Computed values

## F-43m GaAs host with silicon incorporated at 3.7% of the gallium lattice positions (8.1×10²⁰ cm⁻³), neutral dopants in a periodic supercell, undoped r2SCAN lattice parameters, without SOC
r²SCAN results
remark: not checked against measurements
EF relative to the CB edge (undoped host, rigid bands, equal number of added electrons): 0.783 eV
rigid-band density of states at the Fermi level of the undoped host at the same electron concentration: 3.8e+21 per eV per cm³

## F-43m GaAs host with silicon incorporated at 3.12% of the gallium lattice positions (6.9×10²⁰ cm⁻³), neutral dopants in a periodic supercell, undoped r2SCAN lattice parameters, without SOC
HSE06 on r²SCAN geometries results
remark: not checked against measurements
EF relative to the CB edge (undoped host, rigid bands, equal number of added electrons): 0.740 eV
rigid-band density of states at the Fermi level of the undoped host at the same electron concentration: 4.4e+21 per eV per cm³

## Sb-doped Si (Fd-3m, 9.2×10²⁰ cm⁻³, 1.85 at.% substitutional Sb), neutral dopants in a periodic supercell, undoped r2SCAN lattice parameters, without SOC
LAK on r²SCAN geometries results
remark: not checked against measurements
εF − εc: 0.254 eV

## Si (Fd-3m) substitutionally doped with 1.5×10²¹ cm⁻³ Sb (3.12 at.%), neutral dopants in a periodic supercell, undoped r2SCAN lattice parameters, without SOC
HSE06 on r²SCAN geometries results
remark: not checked against measurements
εF − εc: 0.373 eV

## 3C-SiC:Sb (F-43m, 0.926% of Si sites, [Sb] = 4.5×10²⁰ cm⁻³), neutral dopants in a periodic supercell, undoped r2SCAN lattice parameters, without SOC
r²SCAN results
remark: not checked against measurements
EF − E_CBM of the pure host at equal electron concentration with a homogeneous compensating background charge: 0.305 eV

## InP (F-43m) with S on 6.25% of the P sites (1.2×10²¹ cm⁻³), periodic array of neutral dopants, at the undoped r2SCAN+rVV10 lattice, no spin-orbit coupling
r²SCAN results
remark: not checked against measurements
EF relative to the CB edge (undoped host, rigid bands, equal number of added electrons): 1.031 eV
rigid-band density of states at the Fermi level of the undoped host at the same electron concentration: 7.6e+21 per eV per cm³

## Ge (Fd-3m) with Bi on 0.781% of the Ge sites (3.4×10²⁰ cm⁻³), periodic array of neutral dopants, at the undoped r2SCAN lattice, no spin-orbit coupling, conduction band edge taken at L
r²SCAN results
remark: not checked against measurements; the sampled k-points may miss some valleys
εF − εc: 0.292 eV

## antimony-doped SnO2 (space group P42/mnm) with 4.17% of the tin substituted (1.1×10²¹ dopant atoms/cm³), neutral dopants in a periodic supercell, undoped r2SCAN lattice parameters, without SOC
TASK on r²SCAN geometries results
remark: not checked against measurements
EF − E_CBM of the pure host at equal electron concentration with a homogeneous compensating background charge: 1.215 eV

## H-doped SnO2 (P42/mnm, 1.56% of O sites substituted, 8.6×10²⁰ cm⁻³), neutral dopants in a periodic supercell, undoped r2SCAN lattice parameters, without SOC
HSE06 on r²SCAN geometries results
remark: not checked against measurements
EF relative to the CB edge (undoped host, rigid bands, equal number of added electrons): 1.130 eV
rigid-band density of states at the Fermi level of the undoped host at the same electron concentration: 1.4e+21 per eV per cm³

## O-site-doped InGaZnO4 (R3m, F/(F + O) = 1.56 at.%, N_F = 7.7×10²⁰ cm⁻³), crystal with Ga and Zn in separate layers, periodic array of neutral dopants, site beside 1 Ga and 3 Zn, at the undoped r2SCAN lattice, site symmetry 3m, no spin-orbit coupling
LAK on r²SCAN geometries results
remark: not checked against measurements; another form is close in energy, and other methods may prefer it
EF − E_CBM of the pure host at equal electron concentration with a homogeneous compensating background charge: 0.973 eV

## hexagonal SiC (4H, P6₃mc) with 1.3×10²¹ Sb atoms/cm³ occupying 2.78% of the C positions, periodically repeated neutral dopants, h site coordinated by 4 Si, r2SCAN lattice constants of the pristine host, site symmetry 3m, no SOC
LAK on r²SCAN geometries results
remark: not checked against measurements; another form is close in energy, and other methods may prefer it
EF relative to the CB edge (undoped host, rigid bands, equal number of added electrons): 0.370 eV
rigid-band density of states at the Fermi level of the undoped host at the same electron concentration: 7.9e+21 per eV per cm³

## heavily doped β-Ga2O3 (C2/m) in which Ti occupies 2.5% of the Ga positions (N_Ti = 9.5×10²⁰ cm⁻³), dopants: neutral and periodic, site neighbors: 6 O, lattice: undoped r2SCAN, SOC: off
r²SCAN results
remark: not checked against measurements; dopant states pin the Fermi level, so the carrier count is an estimate
εF − εc: 0.331 eV

## F-43m InP host with sulfur incorporated at 3.7% of the phosphorus lattice positions (7.3×10²⁰ cm⁻³), ordered neutral dopants, r2SCAN+rVV10 lattice parameters of the pristine host, spin-orbit coupling neglected
TASK on r²SCAN geometries results
remark: not checked against measurements; the sampled k-points may miss some valleys
EF − E_CBM of the pure host at equal electron concentration with a homogeneous compensating background charge: 0.760 eV

## As-doped Ge (Fd-3m, 3.4×10²⁰ cm⁻³, 0.781 at.% substitutional As), non-SOC calculation, ordered array of neutral impurities, host at its undoped r2SCAN lattice constants, conduction band edge defined at L
HSE06 on r²SCAN geometries results
remark: not checked against measurements; the Fermi level is uncertain; the sampled k-points may miss some valleys
εF − εc: 0.298 eV

## hexagonal SiC (4H, P6₃mc) with 1.0×10²¹ As atoms/cm³ occupying 2.08% of the C positions, periodically repeated neutral dopants, h site coordinated by 4 Si, r2SCAN lattice constants of the pristine host, site symmetry 3m, no SOC
HSE06 on r²SCAN geometries results
remark: not checked against measurements; another form is close in energy, and other methods may prefer it
EF relative to the CB edge (undoped host, rigid bands, equal number of added electrons): 0.329 eV
rigid-band density of states at the Fermi level of the undoped host at the same electron concentration: 6.5e+21 per eV per cm³

## In2O3:Hf (Ia-3, [Hf] = 9.5×10²⁰ cm⁻³, 3.12% of In sites), periodic supercell, dopant charge state q = 0, site next to 6 O, undoped r2SCAN cell parameters, site point group 2, SOC not included
HSE06 on r²SCAN geometries results
remark: not checked against measurements; another form is close in energy, and other methods may prefer it
EF − E_CBM of the pure host at equal electron concentration with a homogeneous compensating background charge: 1.230 eV

## SnO2 (P42/mnm) with P on 6.25% of the Sn sites (1.7×10²¹ cm⁻³), periodic array of neutral dopants, at the undoped r2SCAN lattice, no spin-orbit coupling
TASK on r²SCAN geometries results
remark: not checked against measurements
EF − E_CBM of the pure host at equal electron concentration with a homogeneous compensating background charge: 1.505 eV

## heavily doped β-Ga2O3 (C2/m) in which Ta occupies 1.67% of the Ga positions (N_Ta = 6.3×10²⁰ cm⁻³), dopants: neutral and periodic, site neighbors: 6 O, lattice: undoped r2SCAN, SOC: off
TASK on r²SCAN geometries results
remark: not checked against measurements
εF − εc: 0.752 eV

## F-43m InAs host with sulfur incorporated at 3.7% of the arsenic lattice positions (6.6×10²⁰ cm⁻³), ordered neutral dopants, r2SCAN+rVV10 lattice parameters of the pristine host, spin-orbit coupling neglected
LAK on r²SCAN geometries results
remark: not checked against measurements
EF relative to the CB edge (undoped host, rigid bands, equal number of added electrons): 1.214 eV
rigid-band density of states at the Fermi level of the undoped host at the same electron concentration: 3.6e+21 per eV per cm³

## β-Ga2O3 (C2/m) with Br on 2.78% of the O sites (1.6×10²¹ cm⁻³), periodic array of neutral dopants, site beside 3 Ga (1 of them tetrahedral), at the undoped r2SCAN lattice, no spin-orbit coupling
TASK on r²SCAN geometries results
remark: not checked against measurements; forms that distort the whole host were lower
EF relative to the CB edge (undoped host, rigid bands, equal number of added electrons): 1.279 eV
rigid-band density of states at the Fermi level of the undoped host at the same electron concentration: 2.4e+21 per eV per cm³

## Nb-doped InGaZnO4 (R3m, 25% of Ga sites substituted, 3.1×10²¹ cm⁻³), Ga and Zn on separate crystal planes, periodically arranged neutral dopants, cell fixed to the undoped r2SCAN one, site point group m, spin-orbit interaction omitted
LAK on r²SCAN geometries results
remark: not checked against measurements; another form is close in energy, and other methods may prefer it; the band is ill-defined, so it's taken as rigid; dopant states pin the Fermi level, so the carrier count is an estimate
εF − εc: 1.667 eV

## Bi-doped Ge (Fd-3m, 6.8×10²⁰ cm⁻³, 1.56 at.% substitutional Bi), non-SOC calculation, ordered array of neutral impurities, host at its undoped r2SCAN lattice constants, conduction band edge defined at L
TASK on r²SCAN geometries results
remark: not checked against measurements; the sampled k-points may miss some valleys
EF − E_CBM of the pure host at equal electron concentration with a homogeneous compensating background charge: 0.419 eV

## Si (Fd-3m) with As on 1.56% of the Si sites (7.7×10²⁰ cm⁻³), periodic array of neutral dopants, at the undoped r2SCAN lattice, no spin-orbit coupling
HSE06 on r²SCAN geometries results
remark: not checked against measurements
εF − εc: 0.230 eV

## InGaZnO4 (R3m) with Al on 4% of the Zn sites (4.9×10²⁰ cm⁻³), crystal with Ga and Zn in separate layers, periodic array of neutral dopants, at the undoped r2SCAN lattice, no spin-orbit coupling
TASK on r²SCAN geometries results
remark: not checked against measurements
EF − E_CBM of the pure host at equal electron concentration with a homogeneous compensating background charge: 0.718 eV